We ran r2SCAN meta-GGA on Ta₃SiC₂ (P6₃/mmc) and found that its formation energy is -0.57 eV per atom.